Simulation summary

We ran PBE0@PBE on the (11-20) NaHFCl surface [R3m] (6.1 Å thick) and found that its calculated smallest direct gap is 6.878 eV.
When the (10-10) 2H-SiC surface [P6_3mc] (film thickness: 13.3 Å, termination: H) is calculated with PBE+D3, the calculated smallest direct gap is 2.945 eV. In experiments on bulk SiC (3C, F-43m), the smallest direct gap is 6.0 eV (298 K).